Calculated properties

S3SeSr4 (C2/m), (31-1) face; r2SCAN+rVV10; ionization energy: 4.76 eV
CaO8V3 (C2/m), (101) face; r2SCAN+U; ionization energy: 6.57 eV
TiNF (Pmmn), (001) surface; r2SCAN+rVV10; ionization energy: 6.58 eV
NiO6TeTi (P4_2nm), (110) face; r2SCAN+U; ionization energy: 7.51 eV